Calculated properties

Compound & Symmetry & Case & Functional & Remark & Result \\
\hline
tetragonal Mn2InN & P4/nmm, no. 129 & - & r2SCAN meta-GGA & - & formation energy -0.32 eV per atom \\
monoclinic SnGeO4 & P21/c, no. 14 & - & HSE06 hybrid DFT & - & calculated least direct gap 3.05 eV; calculated band gap with spin-orbit coupling 3.05 eV \\
trigonal Sc2O & P-3m1, no. 164 & (01-11) surface plane & r2SCAN meta-GGA & on (01−11), with the saddle 0.04 eV below the gas & barrier to splitting gaseous H2 in r2SCAN 0 eV \\
orthorhombic Ba5Sb2O2 & Cmmm, no. 65 & - & r2SCAN meta-GGA & - & volume 33.4 Å³ per atom \\
Ca2GaNbO6 & P21/c & (11-2) surface & r2SCAN meta-GGA & - & surface energy 1.30 J/m² \\
orthorhombic NaCa4SiS4 & Pban, no. 50 & - & r2SCAN meta-GGA & - & volume 23.0 Å³ per atom \\
hexagonal In2PbP2 & P63/mmc, no. 194 & (10-10) surface plane & r²SCAN+rVV10 & - & work function 3.84 eV \\
monoclinic Nb3VO10 & P21/c, no. 14 & - & r2SCAN meta-GGA & - & shear modulus 62 GPa; Young's modulus 159 GPa \\
monoclinic Mg(BF4)F & C2/c, no. 15 & - & r²SCAN+rVV10 & - & formation energy -3.42 eV per atom \\
rhombohedral Ti7WRu6 & R-3, no. 148 & (4-3-11) surface plane & r2SCAN meta-GGA & - & surface energy 3.04 J/m² \\
Ba4Al6O12Te & I-43m & - & r²SCAN+rVV10 & - & density 3.89 g/cm³; energy above competing phases 0 meV/atom; cohesive energy 6.21 eV/atom \\
cubic Hf6Sn2C & Fm-3m, no. 225 & - & DFT (PBEsol) & - & shear modulus 56 GPa; Young's modulus 147 GPa \\
cubic Na4Fe3Ge3O12Cl & P-43n, no. 218 & - & r²SCAN+U+rVV10 & - & volume 16.8 Å³ per atom \\
CsTi6SnBi3 & C2/m & - & r²SCAN+rVV10 & - & formation energy -0.38 eV per atom \\
orthorhombic TlIn2F7 & Cmmm, no. 65 & (110) surface plane & r²SCAN+rVV10 & - & surface energy 0.43 J/m² \\
monoclinic KBa3Cu8S8 & C2/m, no. 12 & - & r2SCAN meta-GGA & - & density 5.30 g/cm³; energy above competing phases 8 meV/atom; cohesive energy 4.11 eV/atom; states at Fermi level 0.47 per eV per atom \\
Co5Ni2Pt5 & P21/m & - & r2SCAN meta-GGA & - & density 14.87 g/cm³; energy above competing phases 19 meV/atom; cohesive energy 5.23 eV/atom; states at Fermi level 0.70 per eV per atom \\
trigonal Hf3Pt2CuInSn2 & P3m1, no. 156 & (10-12) surface plane & r2SCAN meta-GGA & may be polar & surface energy 1.95 J/m² \\
monoclinic PbCu2O2 & C2/c, no. 15 & - & DFT (PBEsol) & - & shear modulus 19 GPa; Young's modulus 51 GPa \\
Ir6ZnGa4Al & Immm & (001) surface & r2SCAN meta-GGA & on (001), nearest to Ga and Ir & barrier to splitting gaseous H2O in r2SCAN 0.49 eV; barrier to splitting adsorbed H2O in r2SCAN 0.76 eV; transition-state energy for splitting H2O in r2SCAN 0.49 eV; energy of H2O's fragments side by side in r2SCAN -0.50 eV \\
cubic Ca6ZrO8 & Fm-3m, no. 225 & - & HSE06 hybrid DFT & - & calculated least direct gap 5.76 eV; calculated band gap with spin-orbit coupling 5.73 eV \\
orthorhombic Ta3O2 & Aem2, no. 39 & - & r²SCAN+rVV10 & - & volume 14.1 Å³ per atom \\
monoclinic MgZnBe2Te4 & Pc, no. 7 & - & r2SCAN meta-GGA & - & magnetic moment 0.00 μB per atom \\
orthorhombic Ba2Ac2GeS3 & Pmma, no. 51 & - & r²SCAN+rVV10 & - & calculated band gap 0.00 eV \\
tetragonal Lu2FeIr5B2 & P4/mbm, no. 127 & (110) surface plane & r2SCAN meta-GGA & - & surface energy 2.43 J/m² \\
orthorhombic GeSiSb2As2 & Pnma, no. 62 & - & r2SCAN meta-GGA & - & formation energy -0.03 eV per atom \\
monoclinic AlZr2Ti2TaN6 & C2/m, no. 12 & - & r2SCAN meta-GGA & - & bulk modulus 280 GPa \\
cubic SnGe4Si3 & P-43m, no. 215 & - & r2SCAN meta-GGA & - & bulk modulus 75 GPa \\
cubic KCu & Fm-3m, no. 225 & spin-unpolarized & r2SCAN meta-GGA & - & volume 37.7 Å³ per atom \\
SrPbS2 & P4/mmm & (111) surface & r²SCAN+rVV10 & - & surface energy 0.63 J/m² \\
AgPtO3 & Cmmm & - & r2SCAN meta-GGA & - & bulk modulus 178 GPa \\
α-WB & I41/amd & (110) surface & r2SCAN meta-GGA & - & work function 4.72 eV \\